Simulation summary

## Hf₄TaN₄ [I4/m, #87], (001) facet, 6.8 Å thick
HSE06 hybrid DFT results
calculated energy band gap: 0.00 eV

## ordered InP₀.₈As₀.₂ [I4̄, #82]
HSE06 hybrid DFT results
calculated energy band gap: 1.17 eV